DFT results

crystal, symmetry, system, functional, result
AgLaO2, R-3m, "(11-20) facet, film thickness 3.8 Å", HSE06@PBE, ionization energy 5.6 eV
Hf4PtCd, -, "(100) film, about 12 Å thick ({001} on the underlying tetragonal axes), with Ta for the outermost Hf", PW91, work function 4.0 eV
ST12 germanium, -, "(001) facet, film thickness: 8.8 Å, termination: H", PBE, ionization energy 5.1 eV
TiWGe, P-62m, -, PBEsol, lattice constant a 6.999 Å; lattice constant c 3.266 Å; density 10.94 g/cm³; mean distance to the nearest neighbour 2.583 Å; shortest distance between two atoms 2.482 Å